Simulation summary

formula & symmetry & case & theory & substitution energy E$_{sub}$ [eV] \\
\hline
Bi$_{3}$S$_{4}$ & R-3m & Se$_\text{S}$ center (3-fold site), sublattice concentration 1/16 & HSE06+D3(BJ) & 0.05 \\